Calculated properties

Crystal  Case  Theory  Remark  Result
the gas-phase ion-pair formation e⁻ + SiH3(OPh) → SiH3⁺ + OPh⁻ + e⁻  -  ωB97M-V//ωB97X-D3(BJ)  not checked against measurements  thermodynamic threshold (T = 0 K) 9.73 eV
gaseous GaCl2(NH2)  name: amidodichlorogallium  CCSD(T)//ωB97X-D3(BJ)  -  IP_vert 10.46 eV
silanol-terminated SiO2 (α-cristobalite, (101) face) with 4.9 single ≡Si–OH sites per nm²  O atom (in C4H9Cl2HfO; bonded to C and Hf; accepting an H bond from O) of the adsorbed product of the step O-HfCl3* + tBuOH → O-HfCl2(OtBu)* + HCl (earlier: HfCl4 binds at O-H and loses Cl as HCl), surface coverage 0.61 nm⁻²  r2SCAN ΔSCF on r2SCAN+rVV10 geometries  its lab check passed, but had no case like this; the product may have lower forms  EB(O 1s) (adsorbate-free surface E_vac = 0, calibrated to one experimental line) 536.91 eV; XPS chemical shift of O 1s from the substrate component -1.07 eV; O 1s XPS shift due to initial-state effects, measured from the substrate's own peak -0.21 eV; ΔBE_final(O 1s) vs. substrate peak -0.86 eV
a-Si3N4 surface at coverages of 4.3 nm⁻² for NH2 and 4.3 nm⁻² for NH  Sn atom (bonded to 4 N, and to N of the surface) of intact adsorbed Sn(NMe2)4, surface coverage 0.86 nm⁻²  PBEsol ΔSCF on r2SCAN+rVV10 geometries  not checked against measurements; one small patch, and a learned potential made the glass; the surface is metastable, as it has a lower form; partly dissociated, with a bond stretched by over 18%; a bond of the surface opens; less sure, as electrons probably drifted into a level that the hole pulls down  core-level Sn 3d5/2 binding-energy shift (relative to Sn bonded to 4 N in gaseous Sn(NMe2)4) -0.61 eV